Simulation summary

Task: estimate the PBEsol result for a neutral Li monovacancy in rock salt lithium chloride (Fm3̄m) (Li-rich limit, 32-atom supercell).
Answer: formation energy E_f 4.84 eV

Q: What does PW91 give for neutral H in an interstitial position in Ga₃BAs₄ (P4̄3m) (32-atom simulation cell, with respect to the elemental phases) (remark: doubtful: it includes the strain energy of another functional's geometry)?
A: The formation energy E_f is 0.79 eV.